DFT results

bare Mo(110), surface Mo atom (bonded to 10 Mo, and to 2 C of the adsorbate; 0.1 Å above the adsorbate-free surface's top heavy atom; one of 2 alike) beside intact adsorbed C2H2, coverage 0.89 per nm² by RPBE ΔSCF on r2SCAN+rVV10 geometries => Mo 3d5/2 binding energy (referenced to the Fermi level, calibrated to one measured line) 227.85 eV, Mo 3d5/2 binding energy shift relative to the substrate peak -0.05 eV